With PW6B95-D3(BJ)//ωB97X-D3(BJ), we obtain for gas-phase ligand exchange between GeCl4 and AlH3 to form GeHCl3 and AlH2Cl (remark: not checked against measurements; part of the path wasn't followed, so the barrier may be higher) an enthalpy change from the separated reactants to the singlet activated complex at 298 K of -15.7 kJ mol⁻¹.

Calculations on a vacancy of C next to interstitial H in 4H-SiC (space group P63mc) (4H polytype, charge 0, Cs symmetry) with PBEsol at r2SCAN's lattice yield a length of the shortest H–Si bond at the defect center in a supercell of 96 lattice sites with single-k-point sampling of 1.618 angstrom.

With transition-state theory on optB88-vdW//r2SCAN+rVV10, we obtain for the reaction AsH3 → AsH2* + H* (with the H going to the surface's O) on amorphous Al2O3 with 7.2 OH/nm² (1.11 nm² slab cell, gas phase at 10 Pa) (remark: r2SCAN+rVV10 missed its lab check on sticking probabilities; a lower path may exist; one patch of a glass that a learned potential made; the slab has a lower form) an Arrhenius activation energy of the surface reaction starting from the adsorbed state at 250 °C of 1.26 eV, a log10 of the first-order rate constant for reaction of the adsorbed species, in s⁻¹, at 250 °C of 0.4, a log10 of the backward rate constant (s⁻¹) at 250 °C of 5.3 and a log10 of the one-way (forward) rate per site in s⁻¹ at 250 °C, with no reverse reaction of -7.2.

With B2GP-PLYP-D3(BJ)//ωB97X-D3(BJ), we obtain for the gas-phase dissociative ionization e⁻ + HfH4 → HfH3⁺ + H + 2 e⁻ (remark: not checked against measurements) a thermodynamic energy threshold E_thr at 0 K of 10.62 eV.

With LAK with a full core hole on r2SCAN geometries, we obtain for an O atom (neighbours Ga at 1.87 Å (which has 4 O), In at 2.14 Å (6 O), In at 2.25 Å (6 O), In at 2.33 Å (6 O)) in melt-quenched amorphous InGaZnO4 (quench rate 270 K/ps) (sample 3, generated by quenching, no defect introduced, smeared by 1 eV, energy axis anchored to the peak position measured for ZnO) (remark: not checked against measurements; a learned potential made the glass) an O K-edge absorption cross section at the 1st of 3 peaks of 1.19 Mb, an O K-edge XAS peak cross-section (peak 2 of 3) of 1.11 Mb and an O K-edge XANES intensity at the top of peak 3 of 3 (as a cross section) of 0.30 Mb.

Calculations on the gas-phase reaction ZrBr4 + NH3 → ZrBr3(NH2) + HBr with ωB97M-V//PBE0-D3(BJ) (remark: not checked against measurements; the barrier from the reactants' complex may be much higher) yield a ΔH‡ (298 K), one step, relative to separated reactants of 75.5 kJ mol⁻¹, a single-step activation free energy from separated reactants at 298 K and 1 bar of 114 kJ mol⁻¹, a single-step activation free energy from separated reactants at 500 K and 1 bar of 141 kJ mol⁻¹ and a single-step activation free energy from separated reactants at 700 K and 1 bar of 167 kJ mol⁻¹.

Calculations on the gas-phase proton-transfer reaction SiH2Cl2 + (CH3)3CNH2 → SiH2ClNHC(CH3)3 + HCl with ωB97X-D3(BJ) yield a reaction entropy change ΔS at 298 K and a pressure of 1 bar of -24.4 J/(mol K) and a zero-point vibrational energy contribution to the heat of reaction of -10.3 kJ mol⁻¹.

With rev-vdW-DF2, we obtain for the reaction BHOC(CF3)(CHC(CF3)(O))* → hfac* + BH* on Cu(111) (hfac: hexafluoroacetylacetonate) a breaking B-O bond distance at the TS of 2.21 angstrom, a magnitude of the TS imaginary frequency with the slab atoms held fixed of 216 1/cm, a net charge on the adsorbate at the saddle point (Bader partitioning) of -0.69 e and a zero-point energy contribution to the forward activation barrier of 0.00 eV.

Calculations on an In atom (bonded to 5 O and 1 H; to 5 O without the defect; 1.97 Å from the defect) at interstitial H (charge -1; as H on metal; nearest metals In at 1.9 Å, In at 2.0 Å, Ga at 3.0 Å, In at 3.1 Å and In at 3.4 Å) in amorphous In-Ga oxide (In:Ga = 3:1) with r2SCAN (remark: not checked against measurements; a learned potential made the glass; usually not the lowest form at this charge; includes a lasting rearrangement of the glass; without the cell's charged background, about 0.2 eV higher per unit of positive charge; with the core hole its sign may differ) yield an initial-state In 1s binding energy relative to the average for indium in the defect-free film of 0.26 eV and an initial-state In 1s core-level shift (CLS) from the same atom's binding energy in the pristine structure of 0.32 eV.

With ωB97M-V//ωB97X-D3(BJ), we obtain for gaseous CoCl2(C2H4) (name: dichloro(ethylene)cobalt) a contribution of cobalt 3d atomic orbitals to the molecular orbital holding the excess electron in the relaxed anion of 96 % and a r_rms (added-electron orbital, anion at its optimized geometry) of 0.9 angstrom.

Calculations on the gas-phase reaction Ru(C2H5)Cp(CO) + B(OH)(OSiH3)2 → RuH(OB(OSiH3)2)(C2H5)Cp(CO) (second reactant: a molecular model of boron's hydroxyl; surface modeled: silica) with PBE0-D3(BJ)//ωB97X-D3(BJ) (remark: not checked against measurements; a species has a lower, rearranged form) yield a H(products) − H(reactants) at 298 K of 36.5 kJ mol⁻¹.

With PBEsol, we obtain for a Co_W center in tetragonal WSi2 (space group I4/mmm) (remark: it's magnetic in only some functionals) a Co defect site moment along the supercell's total magnetic moment of 0.00 Bohr magnetons.

With ωB97X-D3(BJ), we obtain for gaseous TiCl2(OEt)⁻ (triplet, anion of: dichloro(ethoxo)titanium) a central atom–ligand distance d(Ti–Cl) of 2.377 angstrom, a Ti–O distance of 1.859 angstrom, an angle subtended at Ti by two Cl atoms of 114 degrees, a smallest ∠(Cl–Ti–O) of 122 degrees and a maximum Cl-Ti-O angle of 124 degrees.

Calculations on the reaction O-H* + RuCpEt(CO)2 → O-Ru(C5H5)(CO)2* + C2H6 (RuCpEt(CO)2 = dicarbonyl(cyclopentadienyl)(ethyl)ruthenium) at a full inhibitor layer of (dimethylamino)trimethylsilane (bound by SiMe3(NMe2) + H* → SiC3H9* + C2H7N; 2.8 per nm²), less one molecule per cell, on amorphous SiO2 with 4.1 OH per nm² (1.45 nm² cell, gas at 10 Pa) with transition-state theory on rev-vdW-DF2//r2SCAN+rVV10 (remark: not checked against measurements; a spectator ligand has slipped on or left its metal; one patch of a glass that a learned potential made; the slab has a lower form; with estimated vibrations) yield a log10 of the first-order rate constant for reaction of the adsorbed species, in s⁻¹, at 250 °C of -12.8.

Calculations on Be and Ge co-doped wurtzite AlN (8.33% and 8.33% of cation sites, respectively) (fully relaxed, single Al40Be4Ge4N48 SQS) with r2SCAN (remark: the same calculation in r2SCAN+rVV10 missed its lab check) yield an ε∞ (E ⊥ c) of 4.32 and an electronic contribution-only relative permittivity ε∞,33, 3 ∥ c of 4.54.

Calculations on Nb on Hf's site in 1T-HfS2 (space group P-3m1) with r2SCAN+rVV10 (remark: the spin is unsure) yield a number of unpaired electrons (q = +1) of 0.0, a number of unpaired electrons (q = 0) of 1, a number of unpaired electrons (q = -1) of 2, a local magnetic moment on the Nb atom in charge state 0, within its PAW sphere of 0.61 Bohr magnetons and a local magnetic moment on the Nb atom in charge state -1, within its PAW sphere of 1.06 Bohr magnetons.

Calculations on Ba3Ti2O7 (Ruddlesden-Popper) ((001) film at 0% biaxial strain, space group Fmm2) with PBEsol (remark: not checked against measurements) yield a lowest Γ-point optical phonon frequency (24-atom cell, no LO-TO splitting) of 76 1/cm and a maximum optical phonon frequency at Γ (24-atom cell, LO–TO splitting neglected) of 741 1/cm.

Calculations on orthorhombic CaAuCd (space group Pnma) (r2SCAN-optimized geometry with lattice parameters b < a < c) with HSE06 + Boltzmann transport with a constant mean free path (remark: the same calculation in r2SCAN missed its lab check) yield an apparent carrier concentration from the magnitude of the mean Hall coefficient at 295 K of 7.23 ×10²² cm⁻³ and a carrier Hall mobility normalised to a mean free path of 1 nm at 295 K of 0.530 cm² V⁻¹ s⁻¹.

Calculations on the etch step Cl2(g) → 2 Cl (each on 1 Ge) (Cl2 breaking its Cl-Cl bond) on bare Ge(100), with buckled dimers (p(2×2)) (1.28 nm² cell) with RPBE//r2SCAN+rVV10 (remark: not checked against measurements) yield a reaction energy referenced to the separated reactants of -3.48 eV.

Calculations on antipolar o-HfO2 (Pbca) with 3.12% Mg cation substitution compensated by 1.56% vacancies on the O sublattice (in-plane cell vectors of the polar phase's (001) plane scaled by -1% biaxial strain, own orientation of lowest energy, one special quasi-random Hf31MgO63 cell) with r2SCAN+rVV10 (remark: not checked against measurements) yield an energy difference from the polar Pca2_1 film, E − E_film(Pca2_1) of -21.8 meV per formula unit.

With r2SCAN, we obtain for an O atom (bonded to 1 In, 2 Ga and 1 Zn; to 1 In, 1 Ga and 1 Zn without the defect; 3.85 Å from the defect) at an O vacancy (charge +2; the missing O was bonded to 1 In and 2 Ga; nearest metals Ga at 2.2 Å, In at 2.6 Å, Ga at 3.0 Å, Zn at 3.4 Å and In at 3.5 Å) in amorphous In-Ga-Zn oxide (In:Ga:Zn = 1:3:2) (remark: such values missed their lab check; a learned potential made the glass; includes a lasting rearrangement of the glass; the sign means little, as η is near 1) a ¹⁷O quadrupole coupling constant (C_Q) of 2.21 MHz and a ηQ of 0.99.

With ωB97M-V//ωB97X-D3(BJ), we obtain for the gas-phase DI channel e⁻ + POBr → 2e⁻ + PO⁺ + Br (remark: not checked against measurements) a thermodynamic energy threshold E_thr at 0 K of 11.35 eV.

With PBEsol, we obtain for wurtzite AlN with La on 16.7% of the cation sites ((0001) film at -3% biaxial strain, one quasi-random Al40La8N48 cell, uniform polarization reversal through the layered hexagonal structure) (remark: not checked against measurements) a ferroelectric switching energy barrier of 480.4 meV per formula unit, an energy of the switched state relative to the initial state, with the dopant sites unchanged of 9.9 meV per formula unit and a half the switched polarization along c of 135.6 μC/cm2.

Calculations on the gas-phase ion-pair formation e⁻ + BHMe2 → BMe2⁺ + H⁻ + e⁻ with CCSD(T)//ωB97X-D3(BJ) (remark: not checked against measurements) yield a thermodynamic energy threshold E_thr at 0 K of 9.77 eV.